{"formula": "CoSeBr", "sg": "C2/m", "case": "freestanding sheet, layer number N = 1", "xc": "HSE06+BSE", "ground-state direct-exciton binding energy [eV]": 0.691, "photon energy of the first optically allowed exciton resonance [eV]": 1.789}
{"formula": "Hf2ZrS4Se2", "sg": "C2", "case": "freestanding sheet, layer number N = 1", "xc": "HSE06+BSE", "ground-state direct-exciton binding energy [eV]": 0.695, "photon energy of the first optically allowed exciton resonance [eV]": 1.662}
{"formula": "imiterite (Ag2HgS2)", "sg": "P21/c", "case": "(010) surface, 3.9 Å film", "xc": "HSE06+BSE", "ground-state direct-exciton binding energy [eV]": 1.059, "photon energy of the first optically allowed exciton resonance [eV]": 1.447}
{"formula": "CoTeI", "sg": "C2/m", "case": "freestanding sheet, layer number N = 1", "xc": "HSE06+BSE", "ground-state direct-exciton binding energy [eV]": 0.550, "photon energy of the first optically allowed exciton resonance [eV]": 1.117}
{"formula": "Li3BiO4", "sg": "Fmmm", "xc": "HSE06+BSE", "ground-state direct-exciton binding energy [eV]": 0.511}
{"formula": "NiS2", "sg": "P21/c", "case": "sheet, 1 layer", "xc": "HSE06+BSE", "ground-state direct-exciton binding energy [eV]": 0.978, "photon energy of the first optically allowed exciton resonance [eV]": 2.086}
{"formula": "potassium niobate", "sg": "R-3", "expt.": "KNbO3 (Amm2): refractive index = 2.3", "xc": "HSE06+BSE", "ground-state direct-exciton binding energy [eV]": 1.303, "photon energy of the first optically allowed exciton resonance [eV]": 4.481, "real part of the complex refractive index at 589 nm with excitonic effects": 2.078}
{"formula": "zinc tantalate", "sg": "C2", "xc": "HSE06+BSE", "ground-state direct-exciton binding energy [eV]": 0.829, "photon energy of the first optically allowed exciton resonance [eV]": 4.971, "photon energy at which the absorption coefficient reaches 10 μm⁻¹ [eV]": 5.030, "reflectivity at 589 nm [%]": 13.65, "refractive index at a wavelength of 589 nm": 2.172}